Calculated properties

crystal & symmetry & case & method & substitution energy [eV] \\
\hline
TaSiC$_2$ & P3m1, No. 156 & nitrogen at the carbon position (next to 3 Si and 1 Ta), 1/18 substitution & MACE-MPA-0 (machine-learned potential) & -1.1 \\